Simulation summary

Calculations on CaHe2ZrF6 (No. 225) with r2SCAN meta-GGA yield a length of lattice vector a of 8.539 Å.
Calculations on Ru(Ta) (6-fold site) in AlTa4C3 MAX phase (3.12% Ru) with mBEEF yield a density of states N(E) averaged over approximately E_F ± 0.4 eV of 0.299 states/eV per atom.